First-principles data

monoclinic TaNb3P4 (C2), O substitutional on P (O_P) (site 3 of 3), 1/16 substitution / DFT (PBE) (remark: doubtful: it includes the strain energy of another functional's geometry) / substitution energy -0.29 eV
Ga2AlP3 (I-4m2), (100) surface, 5.8 Å film / PET-OMAD-S (machine-learned potential) / surface energy 0.97 J/m2
hexagonal diamond (C), (10-10)-oriented surface, H-passivated thin film, t = 13.1 Å / PBE0@PBE / electron affinity 0.49 eV
trigonal WSiC2 (P3m1) / DFT-LDA (remark: doubtful: it includes the strain energy of another functional's geometry) / energy of formation 0.32 eV/atom
Hf2ZrS6, two-dimensional crystal / DFT-LDA / electron affinity 5.47 eV
orthorhombic EuAg4Au (Cmmm) / DFT (PBE) / largest spin moment on one atom 6.780 μB
rhombohedral Sb2SeTe2 (R3m), two-dimensional crystal, 1-layer / PBE+D3(BJ) (remark: doubtful) / ionization energy 5.42 eV
orthorhombic TiMoSi2 (Pmn21), (100)-oriented surface, 7.9 Å thick film / DFT-LDA (remark: doubtful: it includes the strain energy of another functional's geometry) / surface energy 2.18 J/m2
1T-PtSe2 (P-3m1), sheet, 1 layer / PBE+D3(BJ) / ionization energy 5.64 eV
rhombohedral In2Ga2As3Sb (R3m), Si substitutional on Ga (Si_Ga) (site 2 of 2), 1/8 substitution / DFT (PBEsol) / lattice constant a 4.242 Å / mean distance from the doped site to its 4 nearest neighbours 2.472 Å / change in volume per atom 0.226 %
trigonal HgZnO2 (P3m1), (11-20)-oriented surface, 6.8 Å thick film / DFT (PBEsol) (remark: doubtful: it includes the strain energy of another functional's geometry) / surface energy 0.41 J/m2
tetragonal CsPbBr3 (I4/mcm), neutral missing Br atom (v_Br) (6-fold site), 30 atoms per supercell / DFT (PBE) / theoretical widest gap near the Fermi level 1.322 eV / theoretical gap between filled and empty levels 0.000 eV